Simulation summary

With r²SCAN, we obtain for Al₃AsInP₃ (Amm2, no. 38) (at 1 gigapascals) (remark: without LO-TO splitting) a highest-frequency Γ mode without LO–TO splitting of 424 cm⁻¹. Calculations on HfN₂STi (I4mm, no. 107) ((001) in-plane biaxial strain of +0.5%) with LC-ωPBE+SOC (remark: without LO-TO splitting) yield a highest-frequency Γ mode without LO–TO splitting of 703 cm⁻¹. Calculations on Sr₃Zn₄ (Immm, no. 71) with GGA-PBEsol (remark: without LO-TO splitting) yield a highest-frequency Γ mode without LO–TO splitting of 163 cm⁻¹. Calculations on Ag₂Cl₆S (C2/m, no. 12) with PET-MAD-S 1.6 (machine-learned potential) (remark: without LO-TO splitting) yield a highest-frequency Γ mode without LO–TO splitting of 326 cm⁻¹. Calculations on H₂HfTe (R3̄m, no. 166) (at the lattice parameters of HfSeH₂) with rVV10 (remark: without LO-TO splitting) yield a highest-frequency Γ mode without LO–TO splitting of 1355 cm⁻¹. With rVV10, we obtain for AgBiOSe (P4/nmm, no. 129) (remark: without LO-TO splitting) a highest-frequency Γ mode without LO–TO splitting of 380 cm⁻¹. Calculations on Au₂Ga₂SrY (P3̄m1, no. 164) with MACE-MPA-0 (machine-learned potential) (remark: without LO-TO splitting) yield a highest-frequency Γ mode without LO–TO splitting of 168 cm⁻¹. Calculations on SnZr₃ (P6₃/mmc, no. 194) with HSE (remark: without LO-TO splitting) yield a highest-frequency Γ mode without LO–TO splitting of 210 cm⁻¹. Calculations on GePdTi (P6̄2m, no. 189) (-0.5% strain applied along the [112̄0] axis) with r²SCAN (remark: without LO-TO splitting) yield a highest-frequency Γ mode without LO–TO splitting of 261 cm⁻¹. Calculations on TaVRu2 (P4/mmm) with HSE12s (remark: without LO-TO splitting) yield a highest-frequency Γ mode without LO–TO splitting of 270 cm⁻¹. Calculations on Ba₂HfO₆Pt (Fm3̄m, no. 225) with DFT-LDA (remark: without LO-TO splitting) yield a highest-frequency Γ mode without LO–TO splitting of 817 cm⁻¹. Calculations on AgHgPSe₄ (Pc, no. 7) with r²SCAN (remark: without LO-TO splitting) yield a highest-frequency Γ mode without LO–TO splitting of 419 cm⁻¹.